Calculated properties

1. amorphous InGaZnO4 of low density (5.24 g/cm³), In atom (bonded to 5 O at 2.02 to 2.38 Å), defect-free, quenched sample 3: r²SCAN (remark: such values missed their lab check, which had only other elements; a learned potential made the glass) ¹¹⁵In quadrupole coupling C_Q (eQV_zz/h) -371 MHz, quadrupolar asymmetry 0.58